Q: What does r2SCAN+rVV10 give for Si2H6 adsorbed on Si(100)-(2×1), with one Cl on each dimer atom (coverage 0.85 per nm², intact) (remark: not checked against measurements; at best metastable, as a reacted form is lower in r2SCAN+rVV10)?
A: The E$_{ads}$ (negative for stable adsorption) is -0.23 eV.

Task: estimate the RPBE-D3//r2SCAN+rVV10 result for β-phase Si$_{3}$N$_{4}$(10-10) with 4.5 NH$_{2}$ and 4.5 NH per square nanometre and HF adsorbed on it (adsorbed without dissociation, 0.76/nm²) (remark: not checked against measurements).
Answer: E$_{ads}$ (negative for stable adsorption) -0.76 eV

Task: estimate the RPBE-D3//r2SCAN+rVV10 result for fluorine adatom on the clean GaP (110) surface (adsorbate surface density 0.80 × 10¹⁸ m⁻²) (remark: the same calculation in r2SCAN+rVV10 missed its lab check).
Answer: E$_{ads}$ (negative for stable adsorption) -3.46 eV and adsorption energy using one-half the total energy of free F$_{2}$ as the zero -2.48 eV

Task: estimate the r2SCAN+rVV10//rev-vdW-DF2 result for CO adsorbed on NiAl(110) exposing both Al and Ni atoms (remark: the same calculation in rev-vdW-DF2 missed its lab check).
Answer: adsorption energy (negative values indicate binding) -1.47 eV and ΔE$_{form}$ with CH$_{4}$, H$_{2}$O and H$_{2}$ gases as the energy reference 1.60 eV